Simulation summary

substitutional P on the Si site with added H near the HfO2/Si(001) interface, 8.5 Å into the silicon from its upper (001) interface with HfO2 (interface 1) by HISS (remark: one site in one model; the passivant doesn't stay bonded at the defect; not checked against measurements) -> binding energy Eb with respect to a free H atom (EF at the Si VBM, Eb > 0 if bound) 1.18 eV, binding energy Eb with respect to a free H atom (EF at Si mid-gap, Eb > 0 if bound) 0.87 eV, H detachment energy to a free atom (electron chemical potential at the Si conduction band bottom, positive if bound) 1.58 eV
AlN, N vacancy complexed with Li on the Al site (V_N–Li_Al), charge +2, spin 1/2, about Cs symmetry, nucleus: Al with 4 N at 1.87 to 1.88 Å, 1.88 Å from the atom with the most spin by DD-PBE0 on HSE06 geometries (remark: the isotropic part lacks core polarization) -> a_iso(²⁷Al) -28.2 MHz, ²⁷Al anisotropic hyperfine constant b (A∥ = a + 2b) 1.33 MHz